Calculated properties

formula	case	theory	remark	ΔE_seg (L9 → L3, sub-dimer-row site), <0 favourable [eV]	ΔE_seg (L9 → L4, sub-dimer-row site), <0 favourable [eV]
clean diamond(001)-2×1	neutral Al atom on C's site, A = 1.01 nm² per surface cell	r2SCAN+rVV10	this method missed its lab check; includes a rearrangement of the surface; its electronic state is in doubt	-5.43	-0.83